DFT results

Q: What does transition-state theory on optB88-vdW//r²SCAN+rVV10 (no better than guessing on published processes) give for the initial uptake of tetrakis(dimethylamido)hafnium after the inhibitor (dimethylamino)trimethylsilane (100 Pa; a layer with a one-molecule gap in each cell wherever it stays) on TiN(111), with a full layer of NH in the places of the next N versus amorphous HfO2 with 6.7 OH per nm² (precursor at 10 Pa) (remark: r2SCAN+rVV10 missed its lab check on sticking probabilities; first steps on ideal surfaces, not a film's selectivity; one patch of a glass that a learned potential made; this approach missed its lab check on selectivity; uptake on HfO2 is rough)?
A: The log10 of the uptake rate on NH-covered TiN over that on HfO2 (150 °C) is -6.5 and the log10 of the uptake rate on NH-covered TiN over that on HfO2 (250 °C) is -6.8.